Calculated properties

Crystal  Symmetry  Method  Result
HfMo₆S₈  P1  an independent-particle absorption spectrum (r2SCAN, shifted to HSE06's gap)  zero-frequency birefringence at the independent-particle level 0.229; variation of the optical absorption onset with polarisation 0.07 eV; n(0) (IPA) 3.97; ε∞ (IPA) 15.79; theoretical maximum solar cell efficiency for a film 100 nm thick 25.5 %; theoretical optical absorption edge minus bandgap 0.18 eV
Ba₆HfO₈  Fm3̄m  DFT (r2SCAN)  formation energy -3.00 eV per atom